formula; system; functional; remark; transition-state Rh–C bond length for the bond being broken [angstrom]; net Bader charge of the adsorbate at the transition state [e]; change in forward activation energy on including zero-point energy [eV]
reaction Rh(cod)(Cp)* → Rh(Cp)* + cod* on Rh(111) precovered with 7.6 O per nm²; 1.57 nm² cell, cod: 1,5-cyclooctadiene; rev-vdW-DF2; "the layer has a lower arrangement that the search missed; the saddle has no imaginary mode on a rigid slab; the search may have missed a lower arrangement of the layer; DFT didn't follow the whole path"; 2.23; 0.89; 0.03